Calculated properties

- Rb2Hg4ScAlTe8 (P222): LDA (remark: doubtful: it includes the strain energy of another functional's geometry) formation energy from the elements -0.5 eV per atom
- ordered Ta0.75Nb0.25P2 (P1): SCAN+rVV10 (remark: doubtful: it includes the strain energy of another functional's geometry) mixing energy relative to NbP2 and TaP2 in the C2/m structure -0.367 meV atom⁻¹
- Fe3Co5Pt (Imm2): r2SCAN magnetic moment per atom 2.0 μB per atom
- V3Ga2C (P4132), In substituting for Ga, 1 in 8: PBEsol ΔE_sub 1.4 eV
- CsTiSeS2 (P-1), (110) slab, slab thickness = 10.3 Å: HSE06 calculated smallest direct gap 1.087 eV
- RuIr4 (R-3m), (10-11) surface, 9.3 Å film: HSE06 (remark: doubtful: it includes the strain energy of another functional's geometry) surface energy γ 3.3 J/m²
- LaRh2B2N (I4/mmm), (100) slab, slab thickness = 9.7 Å: HSE06 calculated bandgap energy 0.0 eV
- Ta4Co5IrAl6 (Fmm2): PET-OMat-S (machine-learned potential) Voigt–Reuss–Hill shear modulus 56.22 GPa, Hill-averaged Young's modulus 151.8 GPa, highest Γ-point phonon frequency of the simulation cell 403.7 cm-1, mixing energy relative to Ta2Co3Al3 and Ta2Ir3Al3 in the P-4m2 structure 0.695 meV atom⁻¹, Poisson's ratio (Hill) 0.350, speed of sound (longitudinal, polycrystalline) 4.923 km/s
- Pt2NiCu9 (Cmmm), neutral B interstitial, supercell size: 24 atoms, reference: pure elements: rMS-RPBEl (remark: doubtful: it includes the strain energy of another functional's geometry) ΔEf 0.4 eV
- Hf8Si (I4/mmm), (100) slab, slab thickness = 9.3 Å: r2SCAN density of states within about 0.2 eV of the Fermi energy 0.905 states/eV per atom
- Cu3AgHf2P4 (Cm): PBEsol formation energy from the elements -0.6 eV per atom
- RhZn, (110) thin film, approximately 10 Å thick, with Ag on the outermost Rh sites: HSE06 calculated bandgap energy 0.0 eV
- B3 BeS, Bi substitutional on Be, 1 out of 16: DSH (remark: doubtful) net spin magnetization integrated over the cell 0.250 Bohr magnetons, largest single-site spin moment (m_max) 0.074 Bohr magnetons
- NaAl11N12 (P1), intermediate defect pair: SOGGA (remark: doubtful: the cells may be in different spin or electronic states, so their differences needn't come from the stated change) net spin magnetization integrated over the cell 0.002 Bohr magnetons, largest single-site spin moment (m_max) 0.000 Bohr magnetons
- NaLiPbGeCl6 (R3): PET-OMAD-S (machine-learned potential) formation energy from the elements -1.3 eV per atom
- Ca2LaNbO6 (Pc), Ta substitutional on Nb, 1 out of 4: r2SCANh calculated largest Eg near the Fermi energy 4.968 eV, calculated HOMO-LUMO energy gap ΔEHL 4.968 eV